compound  space group  system  functional  remark  result
wurtzite aluminium nitride  P6_3mc  vacancy–scandium complex (Va_N–Sc_Al), charge 0, spin 1/2, about Cs symmetry, nucleus: Al with 3 N at 1.89 to 1.92 Å, 2.99 Å from the atom with the most spin, mean of 2 alike  r2SCAN on HSE06 geometries  the sign means little, as η is near 1  ²⁷Al quadrupolar coupling constant -4.89 MHz
α-aluminium oxide  R-3c  bismuth-on-aluminum substitution, charge -1, spin 1/2, about C3 symmetry, nucleus: Al with 6 O at 1.85 to 2.00 Å, 4.65 Å from the atom with the most spin, mean of 3 alike  PBEsol on HSE06 geometries  -  ²⁷Al quadrupolar coupling constant 2.61 MHz; integrated spin magnetization in the atom's Voronoi volume 0.004 electrons